First-principles data

With r²SCAN and HSE06, we obtain for GdTa$_7$O$_{19}$ in P$\bar{6}$c2 a strongest IR peak position of 271 cm⁻¹, an absolute infrared intensity of the most intense band of 5736 km/mol, a total integrated IR intensity of 45887 km/mol and a highest infrared-active longitudinal optical mode frequency of 1001 cm⁻¹.

With r²SCAN+U and HSE06, we obtain for FeVSbO$_6$ in P4$_2$nm a strongest IR peak position of 393 cm⁻¹, an absolute infrared intensity of the most intense band of 3542 km/mol, a total integrated IR intensity of 12513 km/mol and a highest infrared-active longitudinal optical mode frequency of 802 cm⁻¹.

With r²SCAN, we obtain for thortveitite-type Sc$_2$Ge$_2$O$_7$ a strongest IR peak position of 705 cm⁻¹, an absolute infrared intensity of the most intense band of 1880 km/mol, a total integrated IR intensity of 9589 km/mol and a highest infrared-active longitudinal optical mode frequency of 1078 cm⁻¹.

With r²SCAN, we obtain for zinc-blende BeTe a strongest IR peak position of 456 cm⁻¹, an absolute infrared intensity of the most intense band of 724 km/mol, a total integrated IR intensity of 724 km/mol and a highest infrared-active longitudinal optical mode frequency of 497 cm⁻¹.

With r²SCAN, we obtain for BiMgVO5 in P21/c a strongest IR peak position of 783 cm⁻¹, an absolute infrared intensity of the most intense band of 872 km/mol, a total integrated IR intensity of 7211 km/mol and a highest infrared-active longitudinal optical mode frequency of 927 cm⁻¹.

With r²SCAN+rVV10 and r²SCAN, we obtain for Ag$_2$MgSiSe$_4$ in I$\bar{4}$2m a strongest IR peak position of 261 cm⁻¹, an absolute infrared intensity of the most intense band of 659 km/mol, a total integrated IR intensity of 1920 km/mol and a highest infrared-active longitudinal optical mode frequency of 437 cm⁻¹.

With r²SCAN and HSE06, we obtain for NaPr$_2$OsO$_6$ in P2$_1$/c a strongest IR peak position of 390 cm⁻¹, an absolute infrared intensity of the most intense band of 1116 km/mol, a total integrated IR intensity of 8391 km/mol and a highest infrared-active longitudinal optical mode frequency of 685 cm⁻¹.

Calculations on SrSb$_2$O$_4$ in C2/m with r²SCAN+rVV10 and r²SCAN yield a strongest IR peak position of 200 cm⁻¹, an absolute infrared intensity of the most intense band of 2842 km/mol, a total integrated IR intensity of 5247 km/mol and a highest infrared-active longitudinal optical mode frequency of 752 cm⁻¹.

Calculations on tetragonal LiYbF$_4$ with r²SCAN and HSE06 yield a strongest IR peak position of 448 cm⁻¹, an absolute infrared intensity of the most intense band of 560 km/mol, a total integrated IR intensity of 1639 km/mol and a highest infrared-active longitudinal optical mode frequency of 583 cm⁻¹.

With r²SCAN, we obtain for Na3AlAs2 in Ibam a strongest IR peak position of 266 cm⁻¹, an absolute infrared intensity of the most intense band of 540 km/mol, a total integrated IR intensity of 1483 km/mol and a highest infrared-active longitudinal optical mode frequency of 348 cm⁻¹.

Calculations on C6H4CuN6O4 in C2/m with r²SCAN+rVV10 and HSE06 yield a strongest IR peak position of 1301 cm⁻¹, an absolute infrared intensity of the most intense band of 1006 km/mol, a total integrated IR intensity of 5712 km/mol and a highest infrared-active longitudinal optical mode frequency of 3276 cm⁻¹.

Calculations on BaTaNbS$_6$ in P3 with r²SCAN+rVV10 and r²SCAN yield a strongest IR peak position of 254 cm⁻¹, an absolute infrared intensity of the most intense band of 1237 km/mol, a total integrated IR intensity of 4992 km/mol and a highest infrared-active longitudinal optical mode frequency of 406 cm⁻¹.

With r²SCAN, we obtain for β-Zn$_2$V$_2$O$_7$ a strongest IR peak position of 627 cm⁻¹, an absolute infrared intensity of the most intense band of 3364 km/mol, a total integrated IR intensity of 13906 km/mol and a highest infrared-active longitudinal optical mode frequency of 1010 cm⁻¹.

With r²SCAN, we obtain for LuBiO$_4$ in P2$_1$/c a strongest IR peak position of 416 cm⁻¹, an absolute infrared intensity of the most intense band of 697 km/mol, a total integrated IR intensity of 4599 km/mol and a highest infrared-active longitudinal optical mode frequency of 679 cm⁻¹.

Calculations on anhydrite-type NaClO$_4$ with r²SCAN yield a strongest IR peak position of 1103 cm⁻¹, an absolute infrared intensity of the most intense band of 637 km/mol, a total integrated IR intensity of 2170 km/mol and a highest infrared-active longitudinal optical mode frequency of 1207 cm⁻¹.

Calculations on Sr$_3$SF$_3$ in R$\bar{3}$ with r²SCAN yield a strongest IR peak position of 194 cm⁻¹, an absolute infrared intensity of the most intense band of 845 km/mol, a total integrated IR intensity of 2079 km/mol and a highest infrared-active longitudinal optical mode frequency of 339 cm⁻¹.

Calculations on KGd(CO$_3$)F$_2$ in Fddd with r²SCAN and HSE06 yield a strongest IR peak position of 1389 cm⁻¹, an absolute infrared intensity of the most intense band of 1838 km/mol, a total integrated IR intensity of 4800 km/mol and a highest infrared-active longitudinal optical mode frequency of 1536 cm⁻¹.

With r²SCAN+U and HSE06, we obtain for SrV(PO$_4$)$_2$ in C2/m a strongest IR peak position of 919 cm⁻¹, an absolute infrared intensity of the most intense band of 3704 km/mol, a total integrated IR intensity of 14045 km/mol and a highest infrared-active longitudinal optical mode frequency of 1197 cm⁻¹.

With r²SCAN, we obtain for ErBO$_3$ in C2/c a strongest IR peak position of 1019 cm⁻¹, an absolute infrared intensity of the most intense band of 1209 km/mol, a total integrated IR intensity of 4482 km/mol and a highest infrared-active longitudinal optical mode frequency of 1212 cm⁻¹.

With r²SCAN+rVV10 and r²SCAN, we obtain for Zn(BF$_4$)$_2$ in C2/c a strongest IR peak position of 948 cm⁻¹, an absolute infrared intensity of the most intense band of 1220 km/mol, a total integrated IR intensity of 4133 km/mol and a highest infrared-active longitudinal optical mode frequency of 1334 cm⁻¹.

Calculations on ZnMn$_2$SnO$_6$ in R3 with r²SCAN+U and HSE06 yield a strongest IR peak position of 476 cm⁻¹, an absolute infrared intensity of the most intense band of 3320 km/mol, a total integrated IR intensity of 7721 km/mol and a highest infrared-active longitudinal optical mode frequency of 637 cm⁻¹.

Calculations on AgInGeTe$_4$ in I$\bar{4}$ with r²SCAN+rVV10 and r²SCAN yield a strongest IR peak position of 170 cm⁻¹, an absolute infrared intensity of the most intense band of 208 km/mol, a total integrated IR intensity of 743 km/mol and a highest infrared-active longitudinal optical mode frequency of 234 cm⁻¹.

Calculations on BiAlO$_4$ in Cmmm with r²SCAN yield a strongest IR peak position of 414 cm⁻¹, an absolute infrared intensity of the most intense band of 1702 km/mol, a total integrated IR intensity of 5117 km/mol and a highest infrared-active longitudinal optical mode frequency of 754 cm⁻¹.

With r²SCAN+rVV10 and r²SCAN, we obtain for BiS$_2$ in C2/m a strongest IR peak position of 83 cm⁻¹, an absolute infrared intensity of the most intense band of 791 km/mol, a total integrated IR intensity of 1619 km/mol and a highest infrared-active longitudinal optical mode frequency of 300 cm⁻¹.

With r²SCAN, we obtain for LiSr$_3$As$_2$H in Pnma a strongest IR peak position of 847 cm⁻¹, an absolute infrared intensity of the most intense band of 1341 km/mol, a total integrated IR intensity of 6214 km/mol and a highest infrared-active longitudinal optical mode frequency of 918 cm⁻¹.

With r²SCAN+rVV10 and r²SCAN, we obtain for K$_2$NaAlP$_2$ in Ibam a strongest IR peak position of 319 cm⁻¹, an absolute infrared intensity of the most intense band of 955 km/mol, a total integrated IR intensity of 2021 km/mol and a highest infrared-active longitudinal optical mode frequency of 402 cm⁻¹.

With r²SCAN, we obtain for Cs$_2$CO$_3$ in P2$_1$/c a strongest IR peak position of 1390 cm⁻¹, an absolute infrared intensity of the most intense band of 1376 km/mol, a total integrated IR intensity of 3166 km/mol and a highest infrared-active longitudinal optical mode frequency of 1464 cm⁻¹.

With r²SCAN+rVV10 and HSE06, we obtain for Gd$_6$CoCl$_{10}$ in P$\bar{1}$ a strongest IR peak position of 212 cm⁻¹, an absolute infrared intensity of the most intense band of 807 km/mol, a total integrated IR intensity of 3337 km/mol and a highest infrared-active longitudinal optical mode frequency of 273 cm⁻¹.

With r²SCAN+rVV10 and r²SCAN, we obtain for GeSi$_2$As$_3$ in C2/m a strongest IR peak position of 365 cm⁻¹, an absolute infrared intensity of the most intense band of 191 km/mol, a total integrated IR intensity of 516 km/mol and a highest infrared-active longitudinal optical mode frequency of 504 cm⁻¹.

With r²SCAN+rVV10 and r²SCAN, we obtain for pyrite-type CdSe$_2$ a strongest IR peak position of 117 cm⁻¹, an absolute infrared intensity of the most intense band of 199 km/mol, a total integrated IR intensity of 396 km/mol and a highest infrared-active longitudinal optical mode frequency of 169 cm⁻¹.

Calculations on C$_{10}$H$_8$ClCuN$_2$S in P$\bar{1}$ with r²SCAN+rVV10 and r²SCAN yield a strongest IR peak position of 1479 cm⁻¹, an absolute infrared intensity of the most intense band of 261 km/mol, a total integrated IR intensity of 2749 km/mol and a highest infrared-active longitudinal optical mode frequency of 3227 cm⁻¹.

With r²SCAN+rVV10 and PBEsol+U, we obtain for MnSb$_2$N$_4$H$_8$S$_4$ in C2/c a strongest IR peak position of 3421 cm⁻¹, an absolute infrared intensity of the most intense band of 1235 km/mol, a total integrated IR intensity of 7946 km/mol and a highest infrared-active longitudinal optical mode frequency of 3427 cm⁻¹.